[TASK] a stack of Al2O3 on As-terminated In0.5Ga0.5As(001), interface 1, the upper As-terminated (001) face of In0.5Ga0.5As against Al2O3 (remark: one small model of the interface; the alloy is an ordered stand-in; the same calculation in HSE06 missed its lab check): valence band offset, E_VBM(In0.5Ga0.5As) − E_VBM(a-Al2O3) = 3.77 eV, CBO, CBM of a-Al2O3 minus CBM of In0.5Ga0.5As = 1.52 eV
[r2SCAN+rVV10 on rev-vdW-DF2 geometries] clean Cu(100), ordered monolayer of the carboxylic acid C3H6O2 (R-COOH → RCOO* + ½ H2, R = ethyl), packing density 5.26 molecules/nm², 2 per supercell (remark: this kind of calculation missed its lab check; such changes were mostly too negative): ΔWF upon coating = -0.89 eV
[transition-state theory on ωB97M-V//r2SCAN+rVV10] amorphous HfO2 with 6.7 OH/nm², reaction OH* + BuPO3H2 → O2P(OH)Bu* + H2O (BuPO3H2 = butylphosphonic acid), surface cell area 1.19 nm², p = 10 Pa (remark: not checked against measurements; one patch of a glass that a learned potential made; with estimated vibrations): Arrhenius activation energy for product desorption into the gas phase at 250 °C = 0.52 eV, lg(k_des/s⁻¹) for gaseous product desorption, T = 250 °C = 12.0
[rev-vdW-DF2//r2SCAN+rVV10] amorphous Al2O3 with 7.2 OH per nm², reaction C2H5O* + H2 → EtOH + H* at a full inhibitor layer of ethanol (bound by EtOH + OH* → C2H5O* + H2O; 5.4 per nm²), 1.11 nm² cell (remark: r2SCAN+rVV10 missed its lab check on layers' densities and losses; one patch of a glass that a learned potential made; the reference surface relaxed to a lower form; the slab has a lower form): activation barrier relative to the adsorbed state = 1.42 eV, transition-state energy referenced to the reactants at infinite separation = 1.37 eV, final-state energy with products adsorbed, relative to reactants at infinite separation = 1.28 eV, overall energy change of reaction from isolated reactants to isolated products = 1.94 eV, product desorption energy = 0.66 eV
[r2SCAN ΔSCF on r2SCAN+rVV10 geometries] diamond(111), with one H on each top C atom: C 1s core-electron binding energy (CEBE) in the slab interior at ~2 Å depth, referred to vacuum and anchored to one measured line = 288.20 eV
[r2SCAN+rVV10] hydroxylated m-ZrO2(-111) (4.5 bridging OH nm⁻²), reaction O-H* + HfCl4 → O-HfCl3* + HCl (first ligand exchange), 1.33 nm² slab cell (remark: this method missed its lab check on barriers; a more strongly bound state lies off this path): E_a from the adsorbed state = 0.91 eV
[r2SCAN+rVV10] amorphous SiO2 with a surface concentration of 1.4 free –OH sites/nm², etch step (*O)3SiF + HF(g) + HF(g) → (*O)2SiF2 + *OH + HF(g) (HF breaking the Si-O back bond, with a second HF as the proton's relay), attack on the 1.66 Å bond of the Si with pre-reaction bonds to F (1.58 Å) and O (1.62, 1.64, 1.66 Å), in a cell of 1.45 nm² (remark: one patch of a glass that a learned potential made; one site of one small amorphous model; the surface is metastable, as it has a lower form): ZPE correction to the transition-state energy relative to the separated reactants = 0.07 eV, ZPE correction to the reaction energy (separated reactants → separated products) = 0.11 eV
[optB88-vdW//rev-vdW-DF2] Ti(NH3)I4(a) → Ti(NH3)I3(a) + I(a) on TiN(100)-N/Ti (remark: the same calculation in rev-vdW-DF2 missed its lab check): E_TS − E_IS, with the adsorbed reactant as initial state = 0.48 eV
[LAK on r2SCAN geometries] low-density amorphous structure of InGaZnO4 at 5.53 grams per cubic centimetre, Zn atom (neighbours O at 1.90, 1.99, 2.01 and 2.06 Å; nearest metal Ga at 2.73 Å; 2.07 Å from the defect) at an O vacancy (charge +2; the missing O was bonded to 1 In and 3 Zn; nearest metals Zn at 2.1 Å, In at 2.2 Å, Zn at 2.7 Å, Zn at 2.8 Å and Ga at 3.3 Å) (remark: such values missed their lab check; a learned potential made the glass): electric quadrupole interaction constant C_Q(⁶⁷Zn) = -23.6 MHz, quadrupole asymmetry parameter η = 0.53
[RPBE//rev-vdW-DF2] (CH3)2NNH2(ads) → CH3N(CH2)NH2(ads) + H(ads) on the Mo(110) surface: E_TS − E_IS, with the adsorbed reactant as initial state = 0.63 eV, transition-state energy referenced to the vapor-phase reactant = 0.02 eV
[transition-state theory on r2SCAN+rVV10] amorphous Si3N4 with 4.3×10¹⁴ cm⁻² NH2 and 4.3×10¹⁴ cm⁻² NH, reaction NH2* + nPrCOOH → C4H7O2* + NH3 (nPrCOOH = butanoic acid), surface cell area 1.16 nm², p = 10 Pa (remark: this method missed its lab check on sticking probabilities; its edge-sharing tetrahedra may be unusually reactive; one patch of a glass that a learned potential made; the slab has a lower form): Arrhenius activation energy E_a with the adsorbed state as initial state, T = 250 °C = 0.94 eV, log10(A / s⁻¹) for the reaction from the adsorbed state at 250 °C = 13.1, decadic logarithm of the rate coefficient in s⁻¹ for reaction out of the adsorbed state at 250 °C = 4.0, log10 of the reverse rate constant in s⁻¹ at 250 °C = 5.7, log10 of the reaction probability per impingement at T = 250 °C = -4.0
[r2SCAN+rVV10] wurtzite AlN co-doped with Mg on 4.17% of cation sites and O on 4.17% of anion sites, fully relaxed, single Al46Mg2N46O2 SQS: √(C_33^D/ρ) = 10.99 km/s